Calculated properties

At the r2SCAN level, Si₃N₄ (silicon nitride) (space group No. 176) (β-Si₃N₄ type, strained along the (0001) normal, no transverse cell relaxation) shows a stored elastic energy at 18% elongation of 420.2 meV/atom, a stored elastic energy at 21% elongation of 536.6 meV/atom, a stored elastic energy at 24% elongation of 657.1 meV/atom, a stored elastic energy at 27% elongation of 779.6 meV/atom, a stored elastic energy at 30% elongation of 902.3 meV/atom and a stored elastic energy at 33% elongation of 1023.8 meV/atom.

At the scalar-relativistic MP2 level, an isolated pair of neutral Ga and Hg atoms (lowest electronic state found, head-on collision, by centre-of-mass energy) (remark: not checked against measurements) shows a closest-approach distance at 1 eV of 2.124 angstrom, a closest-approach distance at 3 eV of 1.932 angstrom, a closest-approach distance at 10 eV of 1.675 angstrom, a closest-approach distance at 30 eV of 1.429 angstrom, a closest-approach distance at 100 eV of 1.160 angstrom and a closest-approach distance at 300 eV of 0.919 angstrom.

According to transition-state theory on rev-vdW-DF2//r2SCAN+rVV10, the reaction C3H8(g) → CH(CH3)2* + H* (dissociative adsorption; CH(CH3)2 goes to the Ga atom and H to the N atom) at two bonded surface atoms (bare Ga and bare N) on clean GaN (10-10) (slab model with a 1.32 nm² lateral cell) (remark: r2SCAN+rVV10 missed its lab check on barriers) has a log10 of the reaction rate per free site in s⁻¹ from the gas at 1 Torr and 700 °C of -1.9, a log10 of the reaction rate per free site in s⁻¹ from the gas at 1 Torr and 900 °C of -1.1, a log10 of the reaction rate per free site in s⁻¹ from the gas at 1 Torr and 1100 °C of -0.6, a log10 of the rate coefficient in s⁻¹ for crossing the barrier out of the adsorbed state at 700 °C of 7.3, a log10 of the rate coefficient in s⁻¹ for crossing the barrier out of the adsorbed state at 900 °C of 8.2 and a log10 of the rate coefficient in s⁻¹ for crossing the barrier out of the adsorbed state at 1100 °C of 8.9.

According to PBEsol, the band of the scissor of GeH2 bonded to two Si (one mode per cell) at the reacting site before the step H* + H* → H2(g) (with one atom from each of two neighbouring top atoms that aren't dimerised (SiH-H and GeH-H); each site atom also has an outer H) on H-covered Si(001)-2×1 (2.4 nm² cell) (remark: not checked against measurements) has an IIR per cell (E ⊥ surface) of 5.4 km/mol.

At the transition-state theory on HSE06-D3(BJ)//r2SCAN+rVV10 level, the reaction SiH3CH3(g) → SiH2CH3* + H* (dissociative adsorption; SiH2CH3 goes to the C atom and H to the Si atom) at the two atoms of one dimer (bare Si and bare C) on clean Si(001)-2×1 (2.36 nm² cell) (remark: r2SCAN+rVV10 missed its lab check on barriers) shows a log10 of the reaction rate per free site in s⁻¹ from the gas at 1 Torr and 600 °C of 4.2, a log10 of the reaction rate per free site in s⁻¹ from the gas at 1 Torr and 800 °C of 3.8, a log10 of the reaction rate per free site in s⁻¹ from the gas at 1 Torr and 1000 °C of 3.6, a log10 of the rate coefficient in s⁻¹ for crossing the barrier out of the adsorbed state at 400 °C of 11.5, a log10 of the rate coefficient in s⁻¹ for crossing the barrier out of the adsorbed state at 600 °C of 11.5 and a log10 of the rate coefficient in s⁻¹ for crossing the barrier out of the adsorbed state at 800 °C of 11.6.

At the HSE06 on r2SCAN geometries level, an In atom (bonded to 6 O at 2.10 to 2.25 Å) in amorphous InGaZnO₄ generated with a cooling rate of 3 K/ps (non-defective cell, melt-quench realization 3) (remark: such values missed their lab check, which had only other elements; a learned potential made the glass) shows a nuclear quadrupole interaction constant C_Q(¹¹⁵In) of -212 MHz.

According to ωB97M-V//ωB97X-D3(BJ), the gas-phase dissociative ionization e⁻ + MoOCl(OMe) → MoCl(OMe) + O⁺ + 2 e⁻ (remark: not checked against measurements) has a thermochemical reaction threshold ΔE(0 K) of 20.40 eV.

According to r2SCAN on r2SCAN+rVV10 geometries, a free-standing (0001) film of 8 cation layers cut from α (corundum, R-3c) Al2O3 (indexed on a 4.8 × 4.8 × 13.0 Å cell, with 3 H2O taken up on each face per 20 Å² cell) (remark: the same calculation in r2SCAN+rVV10 missed its lab check) has a surface formation energy (mean of both faces, relative to the crystal and free H2O at 0 K) of -0.6 J/m^2 and an adsorption energy per H₂O relative to the bare film (negative if favorable) of -1.021 eV.

At the LAK on r2SCAN geometries level, an O atom (bonded to 3 Ga; 2.89 Å from the defect) at an O vacancy (charge 0; the missing O was bonded to 3 Ga; nearest metals Ga at 1.7 Å, Ga at 1.9 Å, Ga at 3.1 Å, Ga at 3.2 Å and Ga at 3.7 Å) in amorphous-phase Ga₂O₃ (remark: such values missed their lab check; a learned potential made the glass; includes a lasting rearrangement of the glass) shows a C_Q(¹⁷O) of 5.27 MHz.

According to PBEsol, the Rh(111)/bcc Ta(110) CSL heterointerface containing N (A = 0.75 nm² per solute, coincidence lattice of 6:5 surface meshes, azimuthal rotation 19.5°, Ta strained by -0.4% and -2.4%) (remark: not checked against measurements; an idealized interface, with no sites tried inside the Ta) has a solute binding energy at the most stable site relative to an interstitial site in bulk Rh, negative if bound of -3.35 eV.

At the r2SCAN level, the Σ11 (554)/(-1-18)[1-10] asymmetric tilt grain boundary in fcc Cu (remark: may depend on the cell's size) shows a r_max of interstitial sites (site centre to nearest nucleus) of 2.01 angstrom.

At the optB88-vdW//rev-vdW-DF2 level, the reaction Ni(cyclo[CCHCHCHCH])(Cp)* → Ni(Cp)* + cyclo[CCHCHCHCH]* on Ni/Si-terminated NiSi(111) (remark: the same calculation in rev-vdW-DF2 missed its lab check; the saddle has no imaginary mode on a rigid slab) shows an activation energy from the adsorbed reactant of 0.02 eV.